Within ωB97M-V, the gas-phase reaction SiH3Br → SiH2 + HBr (remark: this method missed its lab check on main-group barriers; the saddle lies below the separated products) is found to have an Eyring activation enthalpy at 298 K (single step) of 288.3 kJ/mol and an Eyring activation entropy at 298 K and 1 bar (single step) of 21 J/(mol K). Within PBE0-D3(BJ)//ωB97X-D3(BJ), the gas-phase silylation MoHCp(CO)3 + SiH4 → Mo(SiH3)Cp(CO)3 + H2 (remark: not checked against measurements; part of the path wasn't followed, so the barrier may be higher) is found to have an enthalpy of activation at 298 K (singlet pathway, from separated reactants) of 172.2 kJ/mol. Within r2SCAN-D4//PBE0-D3(BJ), the gas-phase reaction AlCl2(OEt) → AlCl2(OH) + C2H4 (remark: not checked against measurements) is found to have a one-step enthalpy of the transition state relative to the reactants at 298 K of 241.0 kJ/mol. the gas-phase protolysis Zn(C2H5)2 + HCOOH → Zn(C2H5)(HCOO) + C2H6 was studied in ωB97M-V//ωB97X-D3(BJ) (remark: this method missed its lab check on activation energies), where its enthalpy of activation at 298 K (singlet pathway, from separated reactants) equals -4.4 kJ/mol.